First-principles data

TaPt2 [I4/mmm], (001) surface, 8.4 Å film; r²SCAN+SOC; surface energy: 2.5 J/m2
NbSi3C4 [Pm, No. 6], point defect P(C) (site 1 of 8), 1 of 16 replaced; r2SCAN; substitution energy: 1.5 eV
ilmenite-type zinc metagermanate [R-3, No. 148]; rigid-ion Morse (force field); elastic constant C44: 56.96 GPa; Poisson's ratio (Hill average): 0.300; longitudinal speed of sound in a polycrystal: 6.985 km/s; transverse speed of sound in a polycrystal: 3.731 km/s; elastic Debye temperature: 581.3 K
AlVO3(100) surface [P21/m, No. 11], slab thickness = 9.8 Å; r²SCAN+D3(BJ)-ATM (remark: not the ground state); largest spin moment on one atom: 1.695 μB
Ti3Nb2C2N3 [I4/mmm], P substituting for N (next to 2 Nb and 4 Ti), 1 in 15; r2SCAN; lattice constant a: 3.095 Å; lattice constant c: 21.97 Å; mean distance from the doped site to its 6 nearest neighbours: 2.405 Å; change in volume per atom: 2.479 %
Y2La2Ba3O9 [R3, No. 146]; r2SCAN; volume: 18 Å³/atom
SnIn2CuAu2 [R3m, No. 160], neutral point defect O(i), supercell of 24 atoms; PBEsol; largest shift of a host atom: 1.171 Å
Bi2STeI2, 2D sheet; vdW-DF-cx; calculated widest gap near the Fermi level: 1.417 eV; calculated gap between filled and empty levels: 1.417 eV
Ta4LaO12 [Im-3m, No. 229], point defect Sb(Ta), 1 of 8 replaced; HSE06; density of states within about 0.4 eV of the Fermi level: 0.264 states/eV per atom
AlWNbTi [P4mm, No. 99]; PBEsol; elastic Debye temperature: 381.6 K
Ru5WSc4(110) surface [P4/mmm, No. 123], slab thickness = 6.6 Å; r2SCAN; mean distance to the nearest neighbour: 2.661 Å; distance between the film's outermost nuclei: 4.734 Å; shortest distance between two atoms: 2.508 Å
Ti3MoCu2 [P4/mmm], (110) surface, 8.9 Å film; HSE06 (remark: doubtful: it includes the strain energy of another functional's geometry); surface energy: 2.1 J/m2
Sn4Cu2Pd(10-11) surface [R-3m, No. 166], slab thickness = 3.7 Å; r2SCAN; calculated band gap: 0.0 eV
AgBaO2 [P4/mmm, No. 123]; MS2; density of states within about 0.4 eV of the Fermi level: 0.156 states/eV per atom
ordered Sr0.5Ca0.5CrO4(100) surface [I-4m2, No. 119], slab thickness = 7.4 Å; HSE06; calculated smallest direct gap: 4.266 eV
Sc8SiAs3Te4 [R-3m, No. 166], point defect Cl(Te) (site 1 of 2), 1 of 8 replaced; r2SCAN; lattice constant a: 7.944 Å; lattice constant c: 20.03 Å; mean distance from the doped site to its 6 nearest neighbours: 3.043 Å; change in volume per atom: -0.717 %
KN2O2SF5 [P21/m, No. 11], point defect Se(S), 1 of 4 replaced; HSE06+D3(BJ); calculated widest gap near the Fermi level: 4.202 eV; calculated gap between filled and empty levels: 4.202 eV
AlCuCoTa [P4mm, No. 99]; MACE-MPA-0 (machine-learned potential); shear modulus (Hill average): 79.37 GPa; Young's modulus (Hill average): 207.7 GPa; elastic constant C11: 252.5 GPa; elastic constant C12: 133.3 GPa; elastic constant C13: 142.7 GPa; elastic constant C33: 289.4 GPa
CN [Pnnm], Al substituting for N, 1 in 16; r2SCAN; calculated widest gap near the Fermi level: 2.735 eV; calculated gap between filled and empty levels: 2.735 eV
FeLaSi2(11-20) surface [R-3m, No. 166], slab thickness = 3.9 Å; v2-sregTM; density of states within about 0.2 eV of the Fermi level: 0.714 states/eV per atom; spin polarisation near the Fermi level: -43.57 %; largest spin moment on one atom: 2.305 μB
Zn2BaAsSb(100) surface [P4/nmm, No. 129], slab thickness = 7.3 Å; optB88-vdW (remark: doubtful: it includes the strain energy of another functional's geometry); surface energy: 0.6 J/m2
NbMo2Se4Te2, neutral Mo vacancy (next to 6 Se) in a sheet, 27-atom cell; PBEsol; density of states within about 0.4 eV of the Fermi level: 0.479 states/eV per atom
Pt2Rh5 [I4/mmm, No. 139]; PBEsol (remark: without LO-TO splitting); top optical phonon: 239 cm-1
HP2-SiS2 [P21/c], Au substituting for Si (site 3 of 3), 1 in 12; HSE06 (remark: doubtful: a label or description may not fit the structure that was computed); mean distance from the doped site to its 4 nearest neighbours: 2.815 Å
VNi [P4/nmm], (001) surface, 10.8 Å film; r2SCAN; net moment: 0.5 μB/atom
Bi4PtNi3Ti3 [Cm, No. 8]; r2SCAN; mean electron mass: 0.63 m_e
Sr2Cu4AsSb3 [P-4m2], neutral Cu vacancy (site 2 of 3), 30-atom cell, from the pure elements; PBEsol; defect formation energy: 0.3 eV
HfLaGe3(11-20) surface [P63/mmc, No. 194], slab thickness = 6.4 Å; r2SCAN; density of states within about 0.2 eV of the Fermi level: 0.552 states/eV per atom
Nb6SnS8 [P-3]; vdW-DF-cx; density of states within about 0.4 eV of the Fermi level: 0.346 states/eV per atom
PtIrSi4 [Fddd, No. 70], point defect Al(Si), 1 of 16 replaced; r²SCAN+SOC (remark: doubtful: it includes the strain energy of another functional's geometry); substitution energy: -0.8 eV
Cu4Ag2AsPS8 [Pm, No. 6]; PBEsol; hole mass (harmonic mean over directions): 0.669 m_e; median energy of the optical transitions: 3.423 eV; energy of mixing from AgCu2PS4 and AgCu2AsS4 in the Pmn21 structure: 2.009 meV/atom
NaIrS2 [P-3m1], (10-10) surface, 12.6 Å film; HSEsol; electron affinity: 3.9 eV